{"formula": "NH/TiN(111) (1 ML, bulk-continuation N sites)", "case": "F atom (in F4S, which has no bond to the surface; bonded to S; one of 2 alike) of reacted SF6 (split into F4S (with no bond to the surface) and 2 × F (on Ti)), coverage 1.08 per nm²", "xc": "PBEsol ΔSCF on r2SCAN+rVV10 geometries", "remark": "not checked against measurements; an idealized termination; other products may be lower; a charge-transfer final state, so the main line may lie higher", "F 1s BE shift (after adding the work function of the surface without adsorbates, reference: F attached to S in SF6 vapor) [eV]": -4.76}
{"formula": "bare Pt(111)", "case": "F atom (bonded to Pt of the surface) of the adsorbed product of the step MoF6 → MoF5* + F*, coverage 0.94 per nm²", "xc": "RPBE ΔSCF on r2SCAN+rVV10 geometries", "remark": "not checked against measurements; the program warned about the relaxation's electronic state; the product may have lower forms", "F 1s BE shift (after adding the work function of the surface without adsorbates, reference: F attached to Mo in MoF6 vapor) [eV]": -5.96}
{"formula": "bare Mo(110)", "case": "F atom (bonded to 3 Mo of the surface; one of 3 alike) of reacted ClF3 (split into Cl (on Mo) and 3 × F (on Mo)), coverage 0.89 per nm²", "xc": "r2SCAN ΔSCF on r2SCAN+rVV10 geometries", "remark": "not checked against measurements; other products may be lower", "ΔE_B(F 1s) + Φ(adsorbate-free surface), relative to the average over 3 F bonded to Cl in gaseous ClF3 [eV]": -3.89, "initial-state part of the F 1s shift (relative to F bonded to Cl in gaseous ClF3, a mean over 3 such atoms, after adding the adsorbate-free surface's work function) [eV]": -0.68, "final-state (screening) part of the F 1s shift (relative to F bonded to Cl in gaseous ClF3, a mean over 3 such atoms, after adding the adsorbate-free surface's work function) [eV]": -3.21}
{"formula": "SiO2 (amorphous, Si-CH3 coverage 4.1 nm⁻²)", "case": "F atom (bonded to Si of the surface) of reacted hexafluorobutadiene (split into C5H3F5 (with CH3 from the slab, with no bond to the surface) and F (on Si)), coverage 0.69 per nm²", "xc": "PBEsol ΔSCF on r2SCAN+rVV10 geometries", "remark": "not checked against measurements; one small patch, and a learned potential made the glass; other products may be lower", "F 1s core-electron binding-energy shift relative to molecular C4F6 in the gas phase, F bound to C at 1.35 Å [eV]": -1.43}